Calculated properties

At the binary-encounter-Bethe (BEB) theory on Hartree-Fock orbitals with an ωB97M-V threshold level, gaseous [Al(NMe2)3]2 (name: tris(dimethylamido)aluminium dimer) (remark: this method missed its lab check) shows a peak total electron-impact ionization cross section of 50.9 Å².

At the rev-vdW-DF2 level, the reaction HCOOH* → HCOO* + H* on Ir(111) precovered with 1.2 (EtCp) per nm² (1.61 nm² cell) (remark: this method missed its lab check on clean surfaces' barriers) shows an activation barrier from the adsorbed reactant of 0.17 eV and a reverse activation barrier from the separately adsorbed products of 0.80 eV.

At the B2GP-PLYP-D3(BJ)//ωB97X-D3(BJ) level, the gas-phase ion-pair formation e⁻ + RhCp(NCMe) → Rh(NCMe)⁺ (rearranged) + Cp⁻ + e⁻ (NCMe: acetonitrile) (remark: not checked against measurements) shows a thermochemical threshold energy at 0 K of 8.28 eV.

According to RPBE, Pd at the Cu(111)/N-terminated wurtzite AlN(000-1) coincidence interface (one solute atom per 0.72 nm², matched at 13:9 surface cells, rotated by 13.9°, AlN strained by -2.2% and -2.2%) (remark: the same calculation in r2SCAN missed its lab check; an idealized interface, with no sites tried inside the AlN; the cell's two interfaces act on each other across the thin layer; the fracture surfaces are metastable; the conductor would break within itself first) has a Rice-Wang change in the work of separation per solute atom (negative if embrittling) (solute on the Cu fracture surface) of -0.15 eV.

At the DD-PBE0 on HSE06 geometries level, a Zr–Sn defect pair (Zr(Hf)–Sn(Hf)) in m-HfO2 (charge -1, spin 1/2, about C1 symmetry) (remark: this charge is never the stable one) shows a net spin on all the Hf atoms of 0.07 electrons, a net spin on all the O atoms of 0.50 electrons, a net spin on all the Sn atoms of 0.40 electrons and a net spin on all the Zr atoms of 0.02 electrons.

According to HSE06-D3(BJ)//r²SCAN+rVV10, the etch step (*N)(*O)2Si(NH2) + HF(g) + H2O(g) → (*O)2SiF(NH2) + *NH + H2O(g) (HF breaking the Si-N back bond, with H2O as the proton's relay) on amorphous Si2N2O with 1.7 NH2, 3.4 OH and 3.4 NH per nm² (at the Si that starts bonded to O at 1.63, O at 1.64, N at 1.71 and N at 1.72 Å, whose 1.72 Å bond breaks, 1.18 nm² cell) (remark: not checked against measurements; its edge-sharing tetrahedra may be unusually reactive; one patch of a glass that a learned potential made; one site of one small amorphous model; the surface is metastable, as it has a lower form) has a reaction energy (from the separated reactants to the separated products) of -0.52 eV, a reaction energy (from the separated reactants to the adsorbed products, before desorption) of -1.08 eV and a desorption energy of the gaseous product of 0.55 eV.

According to ωB97X-D3(BJ), the activated complex through which AlF3 and SiCl(CH3)3 exchange ligands in the gas phase to form AlClF2 and SiF(CH3)3 (singlet path) has a magnitude of the imaginary frequency of 181 cm-1 and a total Hirshfeld charge on the first reactant's atoms of -0.21 e.

At the HSE06 on r²SCAN geometries level, a Zn atom (bonded to 5 O; 3.78 Å from the defect) at an O vacancy holding two H (charge 0; as two H on metals; the missing O was bonded to 4 Zn; nearest metals Zn at 2.0 Å, Zn at 2.1 Å, Zn at 2.4 Å, Zn at 2.8 Å and Zn at 2.9 Å) in amorphous gallium zinc oxide with an atomic Ga:Zn ratio of 1:5 (remark: such values missed their lab check; a learned potential made the glass; includes a lasting rearrangement of the glass) shows a quadrupole coupling C_Q of ⁶⁷Zn of 26.1 MHz.